{"compound": "reaction SiH3Cl* → SiH2Cl* + H* on Si-terminated tetragonal MoSi2(112) precovered with 3.6 (Cp) per nm²", "system": "1.65 nm² surface supercell", "method": "optB88-vdW//rev-vdW-DF2", "remark": "not checked against measurements; the search may have missed a lower arrangement of the layer", "ΔE of reaction with adsorbates at infinite separation [eV]": 0.07}
{"compound": "otherwise clean Ge(001)-2×1", "system": "reaction Br* + H* → HBr(g) (recombinative desorption) at facing atoms of two dimer rows (Ge-Br and Ge-H), 2.56 nm² cell", "method": "RPBE//r²SCAN+rVV10", "remark": "not checked against measurements", "reaction energy to the separated products [eV]": 1.15}
{"compound": "amorphous InGaZnO4", "system": "reaction In-O + HCl → In-Cl + H-O of one molecule with one In-O bond, at one 2.15 Å bond picked as typical, with the attacked In bonded to 5 O, and the leaving O to 1 Ga, 1 Zn and 2 In at angles of 105°, 106° and 120° to the bond", "method": "r²SCAN+rVV10", "remark": "this method missed its lab check on reaction energies; a learned potential made the glass; other bonds change too; the search is unsure in glasses with a metal; the molecule falls apart with no barrier", "energy of the product minus that of the free molecule plus the empty glass [eV]": 0.88}
{"compound": "amorphous SiO2 with 4.1 OH per nm²", "system": "reaction O-H* + O-NbCl4* → (O)2NbCl3* + HCl (later ligand exchange; following O-H* + NbCl5 → O-NbCl4* + HCl; the grafted Nb is bonded to one O and one OH of the surface), 1.45 nm² cell", "method": "rev-vdW-DF2//r²SCAN+rVV10", "remark": "not checked against measurements; one patch of a glass that a learned potential made", "reaction energy to the separated products [eV]": 0.74, "E_rxn to the isolated products, best site sampled [eV]": 0.61, "reaction energy to the adsorbed products, before desorption [eV]": 0.40, "energy needed to release the adsorbed product into the gas phase [eV]": 0.34}
{"compound": "*PH2 → *PH + *H over Cu(111)", "method": "r²SCAN+rVV10//rev-vdW-DF2", "remark": "not checked against measurements", "ΔE of reaction with adsorbates at infinite separation [eV]": -0.24}
{"compound": "Al(CH3)2ClI* → Al(CH3)2Cl* + I* on θ-CuAl2(101) (Al/Cu-terminated)", "method": "rev-vdW-DF2", "remark": "this method puts whole depositions too far uphill", "ΔE of reaction with adsorbates at infinite separation [eV]": -0.48}
{"compound": "adsorbate-free rutile-type TiO2(110)", "system": "ligand transfer O* + PCl3 → O-PCl2* + Cl*, which hands Cl to a top Ti atom (originally bonded to 5 O), surface unit cell of 1.15 nm²", "method": "r²SCAN+rVV10", "remark": "not checked against measurements; its electronic state is in doubt; other bonds change too; sensitive to the slab's thickness", "E(product) − E(separated reactants) [eV]": -1.49}
{"compound": "dissociation of adsorbed Ta(CH3O)5(NH3) to adsorbed Ta(CH3O)4(NH3) and CH3O on N-terminated ε-TaN(10-11)", "method": "optB88-vdW//rev-vdW-DF2", "remark": "this method puts whole depositions too far uphill", "ΔE of reaction with adsorbates at infinite separation [eV]": -1.60}
{"compound": "*BHCl2 → *BHCl + *Cl over Rh(100)", "method": "rev-vdW-DF2", "remark": "not checked against measurements", "ΔE of reaction with adsorbates at infinite separation [eV]": -0.58}
{"compound": "elementary step MoO2(CH3)I* + H* → MoO2I* + CH4* on Mo(111)", "method": "rev-vdW-DF2", "remark": "this method puts whole depositions too far uphill; a pose with a barely broken bond is lower", "ΔE of reaction with adsorbates at infinite separation [eV]": 0.07}
{"compound": "bare Pt(111) facet", "system": "reaction TiCl3* → TiCl2* + Cl* (further dissociation; following TiCl4 → TiCl3* + Cl*; the grafted Ti is bonded to three Pt of the surface), surface cell area 1.07 nm²", "method": "RPBE//r²SCAN+rVV10", "remark": "not checked against measurements; its electronic state is in doubt", "energy of reaction [eV]": 0.52, "reaction energy into the product at the optimal site identified [eV]": 0.48}
{"compound": "bare (0001) surface of hexagonal La2O3", "system": "etch step *LaBr + *O + HBr(g) → *LaBr-Br + *O-H (HBr splitting its H-Br bond; once the site has reacted with 1 HBr), 1.20 nm² supercell", "method": "rev-vdW-DF2//r²SCAN+rVV10", "remark": "not checked against measurements; other bonds change too", "energy of reaction from isolated reactants to product at the most favorable site sampled [eV]": -1.58}
{"compound": "amorphous phase of Nb2O5", "system": "reaction Nb-O + CH3OH → Nb-OCH3 + H-O of one molecule with one Nb-O bond, attack on Nb bonded to 6 O, cleaving one typical 2.15 Å bond to O that links 3 Nb, at 118° and 131° to that bond", "method": "r²SCAN on r²SCAN+rVV10 geometries", "remark": "the same calculation in r2SCAN+rVV10 missed its lab check on reaction energies; a learned potential made the glass; other bonds change too; the search is unsure in glasses with a metal; the attacked bond doesn't fully break", "energy of the product minus that of the free molecule plus the empty glass [eV]": 1.22}
{"compound": "decomposition of SiH2Cl2* to SiH2Cl* + Cl* over silicon-terminated NbSi2(10-12) with preadsorbed bromine (6.5 atoms/nm²)", "system": "1.53 nm² surface supercell", "method": "optB88-vdW//rev-vdW-DF2", "remark": "not checked against measurements; the surface itself rearranges; an adsorbed state may be short-lived", "ΔE of reaction with adsorbates at infinite separation [eV]": 0.55}
{"compound": "reaction Hf(CH3NCH2)(N(CH3)2)2(Cp)* → Hf(N(CH3)2)2(Cp)* + CH3NCH2* on Si-terminated HfSi(210) (axes b < c < a)", "method": "r²SCAN+rVV10//rev-vdW-DF2", "remark": "this method puts whole depositions too far uphill", "ΔE of reaction with adsorbates at infinite separation [eV]": -0.93}
{"compound": "bare GaAs(110)", "system": "etch step *AsH2 + *AsH → *As + AsH3(g) (AsH3 forming from AsH2 and a neighbouring AsH; once the site has reacted with 3 HBr), 1.35 nm² cell", "method": "r²SCAN+rVV10", "remark": "not checked against measurements; other bonds change too; the initial surface may have a lower form", "reaction energy (to the separated products, at the best site found) [eV]": 0.96}